First-principles data

Q: What does transition-state theory on HSE06-D3(BJ)//r2SCAN+rVV10 give for the reaction BuPO3H2 → O2P(OH)Bu* + H* (by O-H scission, opening one of the surface's Si-O bonds; BuPO3H2 = butylphosphonic acid) on model SiOCH: methylated a-SiO2, 2.8 Si-CH3 nm⁻², 1.4 OH nm⁻² (1.45 nm² cell, gas at 10 Pa) (remark: r2SCAN+rVV10 missed its lab check on sticking probabilities; a lower path may exist; one patch of a glass that a learned potential made; the product can fall back, so it assumes a further step that takes 1 s; the slab may have a lower form; with estimated vibrations)?
A: The log10 of the net rate per site in s⁻¹ at 150 °C, ignoring competing reactions is -9.3, the log10 of the net rate per site in s⁻¹ at 250 °C, ignoring competing reactions is -10.4, the log10 of the net rate per site in s⁻¹ at 350 °C, ignoring competing reactions is -11.4 and the log10 of the net rate per site in s⁻¹ at 450 °C, ignoring competing reactions is -12.2.

Task: estimate the transition-state theory on optB88-vdW//r2SCAN+rVV10 result for the reaction [C2F3O2]* + Ru(tmm)(CO)3 → [C2F3O2]Ru(tmm)(CO)2* + CO (Ru(tmm)(CO)3 = tricarbonyl(trimethylenemethane)ruthenium) at a full inhibitor layer of CF3COOH (bound by CF3COOH + NH2* → C2O2F3* + NH3; 3.4 per nm²), less one molecule per cell, on amorphous Si3N4 with 4.3×10¹⁴ cm⁻² NH2 and 4.3×10¹⁴ cm⁻² NH (1.16 nm² cell, gas at 10 Pa) (remark: not checked against measurements; an unconfirmed saddle; its edge-sharing tetrahedra may be unusually reactive; one patch of a glass that a learned potential made; the separated products may be too high; the slab has a lower form; with estimated vibrations).
Answer: log10 of the net rate per site in s⁻¹ at 150 °C, ignoring competing reactions -11.5, log10 of the net rate per site in s⁻¹ at 250 °C, ignoring competing reactions -9.3 and log10 of the net rate per site in s⁻¹ at 350 °C, ignoring competing reactions -7.8

Q: What does transition-state theory on r2SCAN+rVV10 give for the reaction [C6H17NSi2]H* + Hf(NMe2)4 → [C6H17NSi2]Hf(NMe2)3* + HNMe2 (Hf(NMe2)4 = tetrakis(dimethylamido)hafnium) at a full inhibitor layer of hexamethyldisilazane (bound by SiMe3(NHSiMe3) → Si2C6H18N* + ½ H2; 1.9 per nm²) on bare Ru(0001) (1.57 nm² cell, gas at 10 Pa) (remark: not checked against measurements; other bonds change too; with estimated vibrations)?
A: The log10 of the net rate per site in s⁻¹ at 150 °C, ignoring competing reactions is -1.2, the log10 of the net rate per site in s⁻¹ at 250 °C, ignoring competing reactions is -2.2 and the log10 of the net rate per site in s⁻¹ at 350 °C, ignoring competing reactions is -2.9.

Q: What does transition-state theory on optB88-vdW//r2SCAN+rVV10 give for the reaction Hf(NMe2)4 → C8H23HfN4* + H* (by C-H scission; Hf(NMe2)4 = tetrakis(dimethylamido)hafnium) at a full inhibitor layer of acetylacetone (enol) (bound by Hacac → C5H7O2* + ½ H2; 2.7 per nm²) on clean W(110) (1.48 nm² cell, gas at 10 Pa) (remark: not checked against measurements; a product has no bond to the surface, and might desorb; an unconfirmed saddle; assumes that the H is carried off; with estimated vibrations)?
A: The log10 of the net rate per site in s⁻¹ at 150 °C, ignoring competing reactions is -16.5, the log10 of the net rate per site in s⁻¹ at 250 °C, ignoring competing reactions is -14.7 and the log10 of the net rate per site in s⁻¹ at 350 °C, ignoring competing reactions is -13.4.

Q: What does transition-state theory on rev-vdW-DF2//r2SCAN+rVV10 give for the reaction Hf(NMe2)4 → HfC8H24N4(H)* (in which the surface's O-H bond parts, with what it took from the surface in brackets; Hf(NMe2)4 = tetrakis(dimethylamido)hafnium) at a full inhibitor layer of butylphosphonic acid (bound by BuPO3H2 + OH* → PC4H10O3* + H2O; 3.3 per nm²) on a-HfO2 with a surface OH coverage of 6.7 per nm² (1.19 nm² cell, gas at 10 Pa) (remark: not checked against measurements; a product has no bond to the surface, and might desorb; an unconfirmed saddle; one patch of a glass that a learned potential made; the product can fall back, so it assumes a further step that takes 1 s; with estimated vibrations)?
A: The log10 of the net rate per site in s⁻¹ at 150 °C, ignoring competing reactions is -27.1, the log10 of the net rate per site in s⁻¹ at 250 °C, ignoring competing reactions is -25.9 and the log10 of the net rate per site in s⁻¹ at 350 °C, ignoring competing reactions is -25.1.